DFT results

formula, symmetry, system, functional, result
WNbSi4, C2/m, "Ga at the Si position (next to 2 Nb, 5 Si and 3 W), with 12.5% gallium", RPBE, electronic DOS in a window of about ±0.4 eV centered on the Fermi energy 0.307 states/eV per atom
K2Te, Immm, "Bi substituting for Te, under +1% of biaxial strain in the (110) plane, 1 in 8", DFT-PBE, calculated largest eigenvalue gap in the neighborhood of the Fermi level 1.123 eV; calculated electronic gap between occupied and empty levels 0.000 eV